DFT results

* Li2AgPtCl8 (P-1): r2SCAN electron effective mass 1.30 m0
* LaYPt₄Sn₂ (P-6m2): r2SCAN incompressibility 124 GPa